At the HSE level, the (11-20) facet of CsBrF6 (cesium hexafluorobromate(V)) (R-3m) (8.6 Å slab) shows an ionization potential of 8.75 eV.